| formula | system | functional | remark | result |
|---|---|---|---|---|
| low quartz (silica) | substitutional Ga impurity at the Si site (Ga$_{Si}$), charge 0, spin 1/2, about C1 symmetry, nucleus: Si with 4 O at 1.60 to 1.63 Å, 3.53 Å from the atom with the most spin | DD-PBE0 on HSE06 geometries | HSE06, which gave the structure, may spread the hole too far | net spin on the atom (in its Voronoi cell) 0.000 electrons |
| hydroxylated monoclinic HfO2(-111), with 2.3 terminal OH and 2.3 bridging OH per nm² | surface Hf atom (bonded to 6 O, and to F of the adsorbate; 1.5 Å below the adsorbate-free surface's top heavy atom; one of 3 alike) beside the adsorbed product of the step O-H* + WF6 → O-WF5* + HF, coverage 0.76 per nm² | HSE06 ΔSCF on r²SCAN+rVV10 geometries | its lab check passed, but had no case like this; the product may have lower forms; less sure for a transition metal in a compound | core-level Hf 4f7/2 binding-energy shift (relative to the substrate's own line) 0.31 eV |
| gas-phase reaction AlEt3 → AlHEt2 + C2H4 | - | ωB97M(2)//PBE0-D3(BJ) | the same calculation in ωB97M-V missed its lab check | activation enthalpy at 298 K (one step) 128.3 kJ/mol |
| La,Ge-codoped polar orthorhombic (Pca2_1) HfO$_{2}$ with La on 12.5% and Ge on 6.25% of the cation sites and compensating vacancies on 3.12% of the O sites | stress-free, one quasi-random Hf26La4Ge2O62 cell | DFT (r2SCAN) | the polar phase is strongly distorted; the cell is held, and may deform if free | mean static permittivity (at fixed strain) 24.9; static permittivity along the long axis a (at fixed strain) 19.8; static permittivity along b (at fixed strain) 26.3; static permittivity along the polar axis c (at fixed strain) 28.5 |